HSE06 on r2SCAN geometries gives an In atom (neighbours O at 2.08, 2.11, 2.12, 2.19 and 2.19 Å; nearest metal Ga at 2.97 Å; 2.96 Å from the defect) at an O vacancy (charge +1; the missing O was bonded to 1 In and 2 Ga; nearest metals Ga at 1.8 Å, In at 1.9 Å, Ga at 2.9 Å, In at 3.0 Å and Zn at 3.3 Å) in amorphous In-Ga-Zn-O (In:Ga:Zn = 4:2:3) (remark: not checked against measurements; a learned potential made the glass; this method's Ga and In couplings were 30 to 70% too small in two measured radicals; the isotropic part lacks core polarization; this form is never the stable one in HSE06) an isotropic hyperfine constant A_iso of ¹¹⁵In of -41.2 MHz, an A_min(¹¹⁵In) (hyperfine principal value of smallest magnitude) of -40.2 MHz, a principal value of A(¹¹⁵In) with the second-largest magnitude of -40.8 MHz and an A_max(¹¹⁵In) (hyperfine principal value of largest magnitude) of -42.7 MHz.

ωB97X-D3(BJ) gives gaseous HfCp2(NH2)2 (name: diamidobis(cyclopentadienyl)hafnium) a shortest Hf–C bond length (central atom to ligand) of 2.514 Å, a longest Hf(center)–C(ligand) distance of 2.540 Å, a Hf(center)–N(ligand) distance of 2.080 Å, a ∠(Cp_cent–Hf–Cp_cent) of 131 degrees, a min ∠(Cp–Hf–N) of 104 degrees and a Cp-Hf-N angle (max.) of 105 degrees.

ωB97M-V//r2SCAN+rVV10 with a CCSD(T) cluster correction gives the reaction H* + H* → H2(g) (recombinative desorption) with one atom from each of two neighbouring top atoms that aren't dimerised (SiH-H and SiH-H) on hydrogen-covered silicon (001)-2×1 surface with its in-plane lattice parameter changed by −3.0% (2.22 nm² cell) (remark: not checked against measurements) an E_rxn to fully separated products of 0.20 eV, a reaction energy to the adsorbed products, before desorption of 0.15 eV and a desorption energy of the gas-phase product of 0.05 eV.

r2SCAN+rVV10 gives tetragonal (P42/nmc) Hf0.5Zr0.5O2 with Lu on 3.12% of the cation sites and Ta on 3.12% of the cation sites (stress-free, one quasi-random Hf15Zr15LuTaO64 cell) (remark: not checked against measurements) a BH of 197 GPa and a GH of 65 GPa.

ωB97M-V/SMD//B3LYP-D4 predicts that the first transition state in the aqueous cleavage of the Si-N bond of Si(NH2)2F-NHSiH3 (a cluster model of silicon nitride) by water (helped by acetic acid) (3 further explicit waters, etchant at 1 mol/L, associative path; at this point: Si-O forms) has a Wiberg bond order (WBO) of the silicon–nitrogen bond to the leaving group of 0.81, an IAO atomic charge at the Si centre of 1.85 e, a leaving-nitrogen IAO charge of -1.20 e and a Wiberg bond order of the Si–O bond being formed of 0.17.

RPBE gives B20 PtAl (remark: not checked against measurements) a resistivity–mean free path product, constant-λ approximation of 33.0 ×10⁻¹⁶ Ω m².

r2SCAN+rVV10 predicts that a surface Mg atom (bonded to 5 O, and to O of the adsorbate; 0.1 Å above the adsorbate-free surface's top heavy atom) beside intact adsorbed MeOH on bare MgO (100) substrate (coverage 0.71 per nm²) has a minimum Mg–O bond length of 2.06 Å, a longest Mg–O bond of 2.20 Å and a Mg(surface)-O(adsorbate) bond distance of 2.18 Å.

rev-vdW-DF2 predicts that SiH3F adsorbed on Mo(110) has a change in zero-point energy upon adsorption of -0.05 eV, a net Bader charge of the adsorbate of -0.71 e, an adsorption-induced work function shift Δφ for a surface area of 1.12 nm² per adsorbate of 0.24 eV and an upper end of the adsorbate's harmonic vibrational spectrum of 1572 1/cm.

RPBE//rev-vdW-DF2 gives CpH adsorbed on Al-terminated RuAl(100) (remark: the same calculation in rev-vdW-DF2 missed its lab check) an adsorption energy (negative values indicate binding) of -0.61 eV and a formation energy with CH4(g) and H2(g) as reference states of 5.89 eV.

DD-r2SCAN gives Sb on N's site in β-Si3N4 (P63/m) (on the N site with 3 Si neighbours at a mean 1.74 Å, net spin 1 μB at charge +1 and 0 μB at charge 0) (remark: it has rearranged away from the named sites; one charge is never the lowest (negative U)) a mass-weighted atomic displacement between the relaxed +1 and 0 charge states of 2.50 amu^½ Å and a maximum atomic displacement between charge states +1 and 0 of 0.36 Å.

r2SCAN+rVV10 predicts that the reaction aniline → C6H6N* + H* (by C-H scission) on clean (110) facet of Ta (1.23 nm² cell) has a Bader atomic charge of the Ta atom taking part in the reaction, at the transition state of 0.49 e, a Bader atomic charge of the C atom taking part in the reaction, at the transition state of -0.53 e and a Bader atomic charge of the H atom taking part in the reaction, at the transition state of -0.21 e.

PBE0-D3(BJ)/SMD//B3LYP-D4 with 12 explicit outer waters predicts that the aqueous half-reaction [Ce(H2PO4)(H2O)8]³⁺ + e⁻ ⇌ [Ce(H2PO4)(H2O)7]²⁺ + H2O (ligand, in any protonation state: phosphate) (remark: the method's mean absolute error on like measurements is 0.19 V) has a standard reduction potential on the SHE scale of 2.29 V.

ωB97X-D3(BJ) gives the product complex of the gas-phase protolysis Pt(acac)2 + HI → Pt(acac)I + Hacac (singlet; Hacac: acetylacetone (enol), acac: acetylacetonate) an interatomic distance R(Pt-O) for the bond cleaved during the reaction of 2.04 Å, a Mayer bond order of the reaction's scissile Pt–O bond of 0.44, an interatomic distance R(H-I) for the bond cleaved during the reaction of 4.23 Å, a Mayer bond order of the reaction's scissile H–I bond of 0.00, a Pt–I separation for the bond created by the reaction of 2.56 Å and a Mayer bond order (MBO) of the Pt–I bond created during the reaction of 0.89.

DFT-r2SCAN predicts that a Zn atom (bonded to 4 O; 3.78 Å from the defect) at interstitial H (charge -1; as a hydroxyl; nearest metals Zn at 2.5 Å, Zn at 2.6 Å, Zn at 2.7 Å, Zn at 3.0 Å and Zn at 3.0 Å) in amorphous GaZnO_x (Ga/Zn = 1/5) (remark: not checked against measurements; a learned potential made the glass; it may ionize in a larger cell; metals trap two of the electrons, and in HSE06 such forms are almost never as stable as charge +1; without the cell's charged background, about 0.2 eV higher per unit of positive charge; with the core hole its sign may differ) has an initial-state ΔBE(Zn 1s) vs. the Zn mean in the defect-free film of -0.24 eV and an initial-state chemical shift of the Zn 1s XPS binding energy from the same atom's defect-free value of 0.19 eV.

G₀W₀@r2SCAN + r2SCAN relaxation energies predicts that a H_{N} center in sinoite (disilicon dinitride oxide) (remark: the host's gap may be too narrow; the carriers probably lie mostly on the host's atoms; not converged with the cell's size; not checked against measurements) has a charge-state transition level (2+/0) referenced to the VBM of 2.36 eV and a charge-state transition level (0/2-) referenced to the VBM of 5.60 eV.

r2SCAN+rVV10 gives tetragonal (P42/nmc) Hf0.5Zr0.5O2 with Al on 12.5% of the cation sites and compensating vacancies on 3.12% of the O sites (clamped to the polar phase's (111) plane at -2% biaxial strain, in its own lowest orientation, one quasi-random Hf14Zr14Al4O62 cell) (remark: not checked against measurements; the tetragonal cell is distorted, and is tetragonal only on average) a shortest pseudocubic lattice parameter of 5.018 Å, an intermediate edge length of the pseudocubic cell of 5.052 Å and a pseudocubic long-axis length of 5.133 Å.